Computed values

Crystal & Symmetry & System & Method & Calculated Eg (direct) [eV] \\
\hline
(010) YMoN₃ surface & Pmc2₁, #26 & 11.8 Å film & DFT-HSE06 & 2.401 \\